Calculated properties

crystal, space group, case, theory, remark, result
"F-covered GaAs(110) at a coverage of 4.4 F atoms/nm², starting from the clean surface", -, "reaction HF(g) → F(surface) + 1/2 H2(g), 1.35 nm² surface cell", r²SCAN+rVV10, "this method missed its lab check on metals; a rebuilt layer, which a real surface needn't reach", average ΔE of reaction over the coverage range from zero to the present coverage -0.72 eV
ordered AlSb₀.₁₂₅As₀.₈₇₅, No. 216, "Kᵢ, ordered phase of the alloy", HSE06 + a hydrogenic model with r²SCAN's band mass, a lower state may be missing; this method missed its lab check, ε(+/0) − Ev 1.63 eV; Ec − ε(+/0) 0.03 eV
LaF₃ (0001), -, "ligand transfer F* + GaCl3 → Cl* + GaFCl2, which hands Cl to a top La atom (originally bonded to 9 F), 1.33 nm² surface cell", RPBE//r²SCAN+rVV10, not checked against measurements, "E_ads before reaction (negative = bound) -0.47 eV; ΔE_rxn (separated reactants → separated products) 0.39 eV; reaction energy before product desorption, relative to the separated reactants 0.60 eV; desorption energy of the volatile product -0.21 eV"
the reaction Ru(CH2CHCHCH2)(CO)3* → Ru(CH2CHCHCH)(CO)3* + H* on Ru(0001) precovered with 7.5 CO per nm², -, 1.59 nm² cell, harmonic transition-state theory on r²SCAN+rVV10//rev-vdW-DF2, "the same calculation in rev-vdW-DF2 missed its lab check on clean surfaces' barriers; may be too fast, as any rise to the separated fragments isn't counted", "log10 k_fwd (s⁻¹) at 200 °C 5.4; log10 k_fwd (s⁻¹) at 300 °C 6.9; log10 k_fwd (s⁻¹) at 400 °C 7.9; log₁₀ of the reaction probability per gas-surface collision at 300 °C, without blocking by the layer 0.0"
elementary step H₂* → 2H* on Mo(110) in the presence of 4.5 N(CH₃)₂* per nm², -, surface cell area 1.12 nm², harmonic transition-state theory on RPBE//rev-vdW-DF2, "the layer rearranges into a higher form than its reference, and a lower one may exist; any barrier to entering the layer is left out; no saddle, as the path falls straight to the products", "log₁₀ of the reaction probability per gas-surface collision at 300 °C, without blocking by the layer -3.9"
hydroxylated α-cristobalite SiO₂(101) with 4.9 single silanols per nm², -, "reaction O-Co(C5H5)* + H2O2 → O-Co(OOH)* + CpH (co-reactant's ligand exchange; following O-H* + CoCp2 → O-Co(C5H5)* + CpH; the grafted Co is bonded to one O and one OH of the surface), 1.63 nm² surface cell", HSE06-D3(BJ)//r²SCAN+rVV10, r2SCAN+rVV10 missed its lab check on barriers; a lower path may exist; a spin crossing wasn't calculated; the reference surface isn't in its lowest form; the reference surface relaxed to a lower form; the surface rearranged as it relaxed, "activation energy from the adsorbed state 0.63 eV; energy of the transition state above the separated reactants 0.13 eV; reverse barrier from the adsorbed products 0.48 eV; Ea,overall incl. desorption (largest energy increase from any state to a later one) 0.98 eV"
thermal ALD of W on W(110) using WO₂Cl₂ and CO, -, "doses: 10 Pa for 2 s then 100 Pa for 10 s, with 5 s purges", a mean-field microkinetic model on rev-vdW-DF2 (worse than guessing on published processes), "this model missed its lab check; saturation is unsure, as dense layers rebuild the surface; no growth of W, with solid C favoured; that may be false, as this functional puts deposition too far uphill", net growth per cycle of tungsten at a deposition temperature of 200 °C 0.014 atoms/nm²; net growth per cycle of tungsten at a deposition temperature of 300 °C 0.00 atoms/nm²
the gas-phase protolysis MoOCl3I + HI → MoOCl2I2 + HCl, -, -, ωB97X-D3(BJ), -, length of the first reactant's molybdenum–chlorine bond undergoing reaction 2.27 Å; first-reactant Mayer bond order for the Mo–Cl bond that undergoes reaction 1.07; Hirshfeld charge q_Mo in reactant 1 0.76 e; second reactant's reacting H–I bond length 1.61 Å; Mayer bond order in reactant 2 of the H–I bond involved in the reaction 0.99
interstitial H near the interface of HfO2 on In-terminated InP(001), -, "1.3 Å into the InP from interface 2, the lower cation-terminated (001) face of InP against HfO2, bonded to 1 O at charge +1, bonded to 1 Hf + 1 In at charge -1", HISS, one site in one model; its depth differs with its charge; the same calculation in HSE06 missed its lab check, defect effective U parameter centered on charge state 0 -2.65 eV
"GaN(101̄0) with Ga–F and N–H capping, one per top atom, after 1.0 N per nm² have each given way to 3 F", -, "reaction N(surface) + 3 HF(g) → 3 F(surface) + NH3(g), 0.99 nm² surface cell", rev-vdW-DF2//r²SCAN+rVV10, "not checked against measurements; a rebuilt layer, which a real surface needn't reach", average ΔE of reaction over the coverage range from zero to the present coverage -0.59 eV
near-interfacial O_i defect in an a-HfO₂/a-InGa₃Zn₂O₈ stack, -, "3.1 Å from interface 1 on the a-HfO₂ side, q = +2: 1 Hf + 2 O neighbours, q = -2: 4 Hf neighbours, EF = E_VBM(a-InGa₃Zn₂O₈), O₂ molecule as reference", DFT-r2SCAN, one site in one model; includes a wider rearrangement of the stack; the defect moves or rebonds away from this site; not converged with the cell's size; its depth differs with its charge; not checked against measurements, formation energy (q = -2) 3.02 eV
reaction AlH2(Cp)* → AlH2* + (Cp)* on Al-terminated Ni2Al3(10-11), -, -, harmonic transition-state theory on rev-vdW-DF2, "this method missed its lab check on barriers; an adsorbate's ring lies on the surface, and has nearly left its metal; an earlier saddle may be higher; no saddle was found on the path", log10 k_fwd (s⁻¹) at 200 °C 12.2; log10 k_fwd (s⁻¹) at 300 °C 12.7; log10 k_fwd (s⁻¹) at 400 °C 13.1
the reaction Rh(EtCp)(cod)* → Rh(cyclo[C(CHCH3)CHCHCHCH])(cod)* + H* on Rh(211), -, "cod: 1,5-cyclooctadiene", harmonic transition-state theory on RPBE//rev-vdW-DF2, "a bond is so stretched that an adsorbate may be little more than its pieces; an adsorbate's ring lies on the surface, and has nearly left its metal", base-10 logarithm of the per-site reverse rate constant in s⁻¹ at 300 °C and unit coverages -4.4
ZnGaInO₄, -, "recoiling O atom, layered, Ga/Zn ordered, cell edges b < a < c, bound to 1 Ga and 3 In, 182 atoms in the cell, 0 K, PKA direction some 3° off [001] (56° from the nearest bond direction), aimed 1.7 Å wide of the O atom 4.5 Å ahead", r²SCAN molecular dynamics, -, maximum displacement of the primary knock-on atom after a recoil of 11.9 eV 2.48 Å; maximum displacement of the primary knock-on atom after a recoil of 14.3 eV 3.00 Å; maximum displacement of the primary knock-on atom after a recoil of 17.2 eV 5.58 Å
reaction Sc(MeCp)* → Sc(cyclo[C(CH2)CHCHCHCH])* + H* on Sc/Si-terminated ScSi(010) (axes c < a < b), -, -, rev-vdW-DF2, "the barrier may be too low, as DFT didn't follow the whole path", "C-H separation at the saddle point for the dissociating bond 1.57 Å; abs(ν_imag) at the TS, rigid slab 987 cm⁻¹; net Bader charge of the adsorbate at the transition state -0.29 e; ZPE difference between transition state and initial state -0.17 eV"
Si on Hf's site near the interface of monoclinic HfO2(001) on amorphous SiO2, -, "5.8 Å into monoclinic HfO₂ from interface 1, site bonded to 7 O", DFT-HSE06, one site in one model; a metastable level; includes a wider rearrangement of the stack; involves a charge at which the stack's own anions bond to each other; its depth differs with its charge; this method missed its lab check, "E(+2/+1) − Ev, m-HfO₂ 1.46 eV; energy of the monoclinic HfO₂ CBM above the (+2/+1) defect transition level 4.22 eV; E(+2/+1) − EV, with EV of amorphous SiO₂ 2.02 eV; E_CBM(a-SiO₂) − ε(+2/+1) 5.45 eV"
Ga-Zn-O in the amorphous phase (Ga:Zn at. ratio 2:1), -, "Zn atom (neighbours O at 1.91, 1.93, 1.99 and 2.05 Å; nearest metal Zn at 2.97 Å; 2.57 Å from the defect) at interstitial H (charge +1; as a hydroxyl; nearest metals Ga at 2.4 Å, Ga at 2.6 Å, Zn at 2.6 Å, Ga at 2.6 Å and Zn at 3.2 Å)", DFT-r2SCAN, such values missed their lab check; a learned potential made the glass, ⁶⁷Zn quadrupolar coupling constant C_Q 10.8 MHz; quadrupole asymmetry parameter η 0.21
zinc-blende CdTe, -, "As_Te-Hᵢ associate, most stable configuration of each charge state", DFT-HSE06, not checked against measurements, "V_rel (q = 0) 2.0 Å³; strain derivative of the formation energy in charge state 0 under tensile biaxial strain in the (001) plane -4 meV/%; strain derivative of the defect formation energy for uniaxial stress along [110] (tensile strain positive), charge state 0, minimum over defect orientations -5 meV/%; highest slope of formation energy vs. tensile strain among defect orientations, uniaxial stress along [110], charge 0 2 meV/%"
clean InN(000-1)-2×2 with In adatoms, -, "reaction AlCl3(g) → AlCl2* + Cl* (dissociative adsorption; AlCl2 goes to the N rest atom and Cl to the In adatom) at an adatom and the nearest rest atom (bare In and bare N), 1.30 nm² cell", HSE06-D3(BJ)//r²SCAN+rVV10, not checked against measurements, E_ads before reaction (negative = bound) -4.84 eV; energy of the product relative to the separated reactants -5.01 eV
Zn4SeS3, P-43m, "Sr on Zn's site, an ordered alloy, with the pure elements as reservoirs", DFT-HSE06, not checked against measurements, ΔHf (EF = E_VBM + Eg/2) -0.87 eV; most stable charge state with the Fermi level at midgap 0.00 e; formation energy at the VBM for charge state 0 -0.87 eV
anatase TiO₂, -, "Zn_Ti, total magnetic moment 1 μB for q = -1 and 0 μB for q = -2", DFT-HSE06, one charge is never the lowest (negative U); such energies were too low in their lab check, "vertical transition energy for radiative electron capture, initial charge state -1 1.08 eV"
gaseous BH(OEt), -, name: ethoxohydridoboron, binary-encounter-Bethe (BEB) theory on G0W0 levels//ωB97X-D3(BJ), not checked against measurements, electron energy at the peak of the ionisation cross section 76 eV
amorphous In-Ga-Zn oxide (In:Ga:Zn = 1:2:1), -, "O atom (bonded to 3 Ga; 3.58 Å from the defect) at an O vacancy (charge +2; the missing O was bonded to 1 In, 1 Ga and 1 Zn; nearest metals Zn at 2.5 Å, In at 2.8 Å, Ga at 2.9 Å, Ga at 3.2 Å and Zn at 3.3 Å)", HSE06 on r²SCAN geometries, such values missed their lab check; a learned potential made the glass, C_Q(¹⁷O) 5.27 MHz
TaSi₂, No. 180, "In diffusing by the vacancy mechanism, substitutional on the Si site, paired with V_Si", DFT-r2SCAN, not checked against measurements; activation energies built on it missed their lab check, "activation energy for migration within the (001) plane 1.01 eV; upper bound on the migration barrier for three-dimensional diffusion 1.03 eV; highest saddle-point energy for solute jumps, relative to the most stable solute–vacancy pair 0.73 eV"